Crystal, Space group, System, Theory, Remark, Result
trigonal InPbCsCl6, P312, -2.4% axial strain in the [11-20] direction, MS1, -, elastic strain energy 0.681 meV atom⁻¹; applied uniaxial stress (σ > 0 for tension) -0.213 GPa
GaN, -, ε_biax = +2% in the (11-20) plane, BEEF-vdW, -, elastic strain energy 10.14 meV atom⁻¹; average in-plane stress (tensile positive) 6.874 GPa
cubic CaSiO3 perovskite, -, +2% axial strain in the [001] direction, DFT (PBEsol), -, elastic strain energy 2.878 meV atom⁻¹; applied uniaxial stress (σ > 0 for tension) 5.212 GPa
tetragonal Al4GaP2As3, I-4m2, -0.75% axial strain in the [110] direction, rev-vdW-DF2, -, elastic strain energy 0.306 meV atom⁻¹; applied uniaxial stress (σ > 0 for tension) -0.573 GPa
triclinic ordered GaSe0.75S1.25, P1, ε_biax = +1.2% in the (001) plane, PET-OMat-S (machine-learned potential), -, elastic strain energy 1.792 meV atom⁻¹; average in-plane stress (tensile positive) 0.391 GPa
B3 BeSe, -, ε_biax = +3% in the (001) plane, DFT (r2SCAN), -, elastic strain energy 13.00 meV atom⁻¹; average in-plane stress (tensile positive) 3.915 GPa
monoclinic CdLiRbO2, C2/m, "(001) biaxial strain, ε_∥ = +3%, ε_⊥ = 0", MACE-MPA-0 (machine-learned potential), -, elastic strain energy 10.33 meV atom⁻¹; average in-plane stress (tensile positive) 3.040 GPa
trigonal Al3InSb2P2, P3m1, +0.5% axial strain in the [1-100] direction, PET-MAD-S 1.6 (machine-learned potential), -, elastic strain energy 0.155 meV atom⁻¹; applied uniaxial stress (σ > 0 for tension) 0.399 GPa
orthorhombic BN, Fmm2, [001]–[010] shear strain: +1.8%, BEEF-vdW, doubtful: it relaxed to a cell whose proportions differ from the given one's by over 8%, elastic strain energy -0.011 meV atom⁻¹; shearing stress -0.023 GPa
orthorhombic Al3BP3As, Pmm2, ε_biax = +1% in the (001) plane, DFT (r2SCAN), -, elastic strain energy 1.849 meV atom⁻¹; average in-plane stress (tensile positive) 1.591 GPa
Fe3Si, Fm-3m, -0.8% uniaxial strain along [001], HISS, doubtful, elastic strain energy -85.33 meV atom⁻¹; applied uniaxial stress (σ > 0 for tension) 9.403 GPa
cubic RuLaNaH6, F-43m, [001]–[110] shear strain: +2.25%, LAK, -, elastic strain energy 0.623 meV atom⁻¹; shearing stress 0.792 GPa
rhombohedral ZrSc2CaO6, R3, [11-20]–[0001] shear strain: +1.2%, DFT (PBEsol), -, elastic strain energy 0.394 meV atom⁻¹; shearing stress 0.855 GPa
zircon-type VLuO4, I41/amd, +2% axial strain in the [110] direction, DFT (r2SCAN), -, elastic strain energy 1.289 meV atom⁻¹; applied uniaxial stress (σ > 0 for tension) 1.645 GPa
Ag2TeI4, I4/m, +1.6% biaxial strain in the (100) plane, MACE-MPA-0 (machine-learned potential), -, elastic strain energy 1.147 meV atom⁻¹; average in-plane stress (tensile positive) 0.263 GPa
rhombohedral WSSe, R3m, ε_biax = +0.5% in the (0001) plane, GFN1-xTB (tight binding), doubtful: it relaxed to a cell whose proportions differ from the given one's by over 8%, elastic strain energy 0.616 meV atom⁻¹; average in-plane stress (tensile positive) 1.097 GPa
rhombohedral Al3InAs2Sb2, R3m, ε_biax = -1.5% in the (0001) plane, DFT (LDA), -, elastic strain energy 5.010 meV atom⁻¹; average in-plane stress (tensile positive) -2.054 GPa
monoclinic TiHgCu2SSe3, Cm, [001]–[010] shear strain: +4.5%, SevenNet-l3i5+D3(BJ) (machine-learned potential), -, elastic strain energy 1.630 meV atom⁻¹; shearing stress 0.517 GPa
monoclinic SnHf2SSe5, Cm, +1% axial strain in the [010] direction, vdW-DF2, -, elastic strain energy 0.681 meV atom⁻¹; applied uniaxial stress (σ > 0 for tension) 0.800 GPa
monoclinic Ga2Ag2S3Te, C2, ε_biax = -1.5% in the (001) plane, DFT (r2SCAN), -, elastic strain energy 2.240 meV atom⁻¹; average in-plane stress (tensile positive) -1.017 GPa
tetragonal TiAg2MgSe4, I-4, [110]–[001] shear strain: +2.25%, DFT (r2SCAN), -, elastic strain energy 0.539 meV atom⁻¹; shearing stress 0.297 GPa
hexagonal ZnIrLa, P-6m2, +0.8% axial strain in the [1-100] direction, PET-MAD-S 1.6 (machine-learned potential), -, elastic strain energy -0.258 meV atom⁻¹; applied uniaxial stress (σ > 0 for tension) -0.414 GPa
γ-Ge3N4, -, -1% axial strain in the [001] direction, DFT (r2SCAN), -, elastic strain energy 0.951 meV atom⁻¹; applied uniaxial stress (σ > 0 for tension) -3.078 GPa
β-PbO2, P42/mnm, -2.4% biaxial strain in the (100) plane, vdW-DF3-opt1, -, elastic strain energy 3.422 meV atom⁻¹; average in-plane stress (tensile positive) -2.480 GPa